cubic GaP(110) deposited on orthorhombic InPO₄(001), lattice match 3 by r2SCAN+rVV10 → interfacial dipole 0.344 eV